rhombohedral CoFe₂Ni (#166) was studied in GGA-PBEsol, where its lattice constant a equals 2.475 Å, its lattice constant c equals 24.30 Å, its density equals 8.860 g/cm³ and its mean distance to the nearest neighbour equals 2.475 Å. monoclinic GeSiTi (#15) ((001) in-plane biaxial strain of +0.8%) was studied in GGA-PBEsol, where its lattice constant a equals 4.921 Å, its lattice constant b equals 8.433 Å, its lattice constant c equals 4.954 Å, its density equals 5.529 g/cm³, its mean distance to the nearest neighbour equals 2.567 Å and its shortest distance from Si to its first shell of neighbours equals 2.561 Å. rhombohedral AgFLuP (#160) (at a pressure of 2 GPa) was studied in PBE+D3(BJ), where its lattice constant a equals 4.084 Å, its lattice constant c equals 13.34 Å, its density equals 8.608 g/cm³, its mean distance to the nearest neighbour equals 2.423 Å, its shortest distance from F to its first shell of neighbours equals 2.407 Å and its longest distance from F to its first shell of neighbours equals 2.407 Å. Within GGA-PBEsol, tetragonal C₆Si₅V (#115) is found to have a lattice constant a of 3.096 Å, a lattice constant c of 13.22 Å, a density of 3.452 g/cm³, a mean distance to the nearest neighbour of 1.893 Å, a shortest distance from C to its first shell of neighbours of 1.884 Å and a longest distance from C to its first shell of neighbours of 1.936 Å. Within GGA-PBEsol, rhombohedral MgO₆Sn₂Zn (#146) (at a pressure of 2 GPa) is found to have a lattice constant a of 5.276 Å, a lattice constant c of 14.01 Å, a density of 6.239 g/cm³, a mean distance to the nearest neighbour of 2.031 Å, a shortest distance from Mg to its first shell of neighbours of 2.044 Å and a longest distance from Mg to its first shell of neighbours of 2.169 Å. Within GGA-PBEsol, hexagonal Cu₃PSb (#187) is found to have a lattice constant a of 3.988 Å, a lattice constant c of 6.692 Å, a density of 6.185 g/cm³, a mean distance to the nearest neighbour of 2.269 Å, a shortest distance from P to its first shell of neighbours of 2.149 Å and a longest distance from P to its first shell of neighbours of 2.303 Å. Within GGA-PBEsol, La2RuAlO6 (P4/mmm) (at 3 GPa) is found to have a lattice constant a of 3.835 Å, a lattice constant c of 7.657 Å, a density of 7.399 g/cm³, a mean distance to the nearest neighbour of 2.047 Å, a shortest distance from Al to its first shell of neighbours of 1.833 Å and a longest distance from Al to its first shell of neighbours of 1.918 Å. Within GGA-PBEsol, SiGe (Imm2) (-0.5% biaxial strain in the (001) plane) is found to have a lattice constant a of 3.897 Å, a lattice constant b of 6.739 Å, a lattice constant c of 6.806 Å, a density of 3.743 g/cm³, a mean distance to the nearest neighbour of 2.371 Å and a shortest distance from Si to its first shell of neighbours of 2.362 Å.